β-bismuth trifluoride (-3% biaxial strain in the (001) plane) was studied in PET-OMAD-S (machine-learned potential), where its strain energy equals 9.360 meV/atom and its mean in-plane normal stress in the tension-positive convention equals -3.558 GPa.
Within PBEsol, trigonal CsTlSnF6 [P3m1, No. 156] (remark: doubtful) is found to have a direction-averaged hole mass mh (harmonic mean) of 3.193 m₀.
Within PET-OMat-S (machine-learned potential), tetragonal PdNiZn2 [P4/mmm, No. 123] (-0.8% uniaxial strain along [110]) is found to have a strain energy of 0.055 meV/atom and a uniaxial normal stress (compression negative) of -0.023 GPa.
Within PBEsol, Li4MoH4 [I4/m] is found to have a formation enthalpy of -0.14 eV atom⁻¹.